compound; space group; functional; result
ordered Rb0.25Na0.75NO3; R32; r2SCAN+SOC; "valence spin splitting 0.00 meV; conduction spin splitting 0.00 meV"
NaCuTiO3; Pnma; r2SCAN+SOC; "valence spin splitting 0.00 meV; valence spin splitting coefficient α 0.00 eV Å; conduction spin splitting 0.00 meV; conduction spin splitting coefficient α 0.00 eV Å"
C12H9NO4; P-1; r2SCAN+SOC; "valence spin splitting 0.00 meV; valence spin splitting coefficient α 0.00 eV Å; conduction spin splitting 0.00 meV; conduction spin splitting coefficient α 0.00 eV Å"
CsCu2F7; C2/c; r2SCAN+SOC; "valence spin splitting 0.00 meV; valence spin splitting coefficient α 0.00 eV Å; conduction spin splitting 0.00 meV; conduction spin splitting coefficient α 0.00 eV Å"
LaTaN3; Cm; r2SCAN+SOC; "valence spin splitting 5 meV; valence spin splitting coefficient α 0.10 eV Å; conduction spin splitting 32 meV; conduction spin splitting coefficient α 0.37 eV Å"
NaBiCrMoO8; I-4; r2SCAN+SOC; "valence spin splitting 19 meV; conduction spin splitting 79 meV"
Sr6N3ClF2; P-3m1; r2SCAN+SOC; "valence spin splitting 0.00 meV; valence spin splitting coefficient α 0.00 eV Å; conduction spin splitting 0.00 meV; conduction spin splitting coefficient α 0.00 eV Å"
Ca2HfTiN4; P2/m; r2SCAN+SOC; "valence spin splitting 0.00 meV; valence spin splitting coefficient α 0.00 eV Å; conduction spin splitting 0.00 meV; conduction spin splitting coefficient α 0.00 eV Å"
LaSc3Se6; P2_1/m; r2SCAN+SOC; "valence spin splitting 0.00 meV; valence spin splitting coefficient α 0.00 eV Å; conduction spin splitting 0.00 meV; conduction spin splitting coefficient α 0.00 eV Å"
K3Sb(NO3)3F3; Cmc2_1; r2SCAN+SOC; "valence spin splitting 0.00 meV; conduction spin splitting 0.00 meV"
ordered SbTe0.5S2.5; Cmcm; r2SCAN+SOC; "valence spin splitting 0.00 meV; valence spin splitting coefficient α 0.00 eV Å; conduction spin splitting 0.00 meV; conduction spin splitting coefficient α 0.00 eV Å"
Zn(BH4)2; I4_122; r2SCAN+SOC; "valence spin splitting 0.00 meV; conduction spin splitting 0.00 meV"
PbO; Pnma; r2SCAN+SOC; "valence spin splitting 0.00 meV; valence spin splitting coefficient α 0.00 eV Å; conduction spin splitting 0.00 meV; conduction spin splitting coefficient α 0.00 eV Å"
K2TiF6; Fm-3m; r2SCAN+SOC; "valence spin splitting 0.00 meV; valence spin splitting coefficient α 0.00 eV Å; conduction spin splitting 0.00 meV; conduction spin splitting coefficient α 0.00 eV Å"
Fr3IF2; Immm; r2SCAN+SOC; "valence spin splitting 0.00 meV; valence spin splitting coefficient α 0.00 eV Å; conduction spin splitting 0.00 meV; conduction spin splitting coefficient α 0.00 eV Å"
C13H22O3; P21; r2SCAN+SOC; "valence spin splitting 0.00 meV; conduction spin splitting 0.00 meV"